Compound  Space group  Functional  Largest atomic moment [μB]  Magnetisation [T]  Lead of parallel spins over the best other order [meV per magnetic atom]
La<sub>2</sub>MnPtO<sub>6</sub> (lanthanum manganese platinum oxide)  P2<sub>1</sub>/c, No. 14  r²SCAN+U  4.06  0.00  -27.3